amorphous gallium zinc oxide with an atomic Ga:Zn ratio of 1:2, O atom (bonded to 2 Ga and 1 Zn at 1.84 to 2.02 Å), undefected host, quenched structure no. 7 / r2SCAN with semicore states (remark: such values missed their lab check; a learned potential made the glass) / C_Q (e²qQ/h) of ¹⁷O 4.64 MHz
the gas-phase abstraction Hf(N(CH3)2)3Cp + H → Hf(CH3NCH2)(N(CH3)2)2Cp + H2 / PW6B95-D3(BJ)//ωB97X-D3(BJ) (remark: the same calculation in ωB97M-V missed its lab check on transition metals' reaction enthalpies) / reaction enthalpy ΔH_r (298 K) -72.3 kJ mol⁻¹
gas-phase protolysis Rh(EtCp)(chd) + N2H4 → Rh(NH2NH)(chd) + EtCpH, EtCpH: 1-ethylcyclopentadiene, chd: 1,3-cyclohexadiene / transition-state theory with Eckart tunneling on r2SCAN-D4//ωB97X-D3(BJ) (remark: the same calculation in ωB97M-V missed its lab check on rates) / log10 of the bimolecular rate constant in cm³/(molecule·s) at 100 °C (high-pressure limit) -33.0 / log10 of the bimolecular rate constant in cm³/(molecule·s) at 200 °C (high-pressure limit) -29.1 / log10 of the bimolecular rate constant in cm³/(molecule·s) at 300 °C (high-pressure limit) -26.5 / log10 of the bimolecular rate constant in cm³/(molecule·s) at 400 °C (high-pressure limit) -24.7
amorphous gallium zinc oxide with an atomic Ga:Zn ratio of 1:1, O atom (bonded to 2 Ga and 1 Zn; 3.58 Å from the defect) at an O vacancy (charge 0; the missing O was bonded to 1 Ga and 3 Zn; nearest metals Zn at 1.6 Å, Zn at 1.6 Å, Zn at 1.9 Å, Ga at 2.2 Å and Ga at 3.2 Å) / r²SCAN (remark: not checked against measurements; a learned potential made the glass; with the core hole its sign may differ) / ΔE_B(O 1s, initial state) with respect to the pristine-film O average 0.14 eV / initial-state O 1s core-level binding energy shift relative to the same atom in the defect-free structure -0.10 eV